DD-PBE0 on HSE06 geometries gives the (Ga_Zn + V_Zn) complex in wurtzite zinc monoxide (charge 0, spin 1/2, about C1 symmetry, nucleus: Zn with 4 O at 1.97 to 1.98 Å, 3.55 Å from the atom with the most spin) (remark: the isotropic part lacks core polarization) a ⁶⁷Zn Fermi contact parameter a of -1.88 MHz and a ⁶⁷Zn dipolar hyperfine coupling T (A∥ = a_iso + 2T) of -0.12 MHz.